compound	case	theory	remark	¹¹⁵In nuclear quadrupole coupling constant (C_Q) [MHz]	asymmetry parameter η of the electric field gradient tensor
low-density amorphous InGaZnO$_4$ (5.53 g/cm³)	In atom (bonded to 5 O; 3.30 Å from the defect) at an O vacancy (charge +2; the missing O was bonded to 2 In and 1 Ga; nearest metals In at 2.2 Å, Ga at 2.3 Å, In at 2.4 Å, In at 3.3 Å and Ga at 3.6 Å)	r²SCAN	such values missed their lab check, which had only other elements; a learned potential made the glass	175	0.34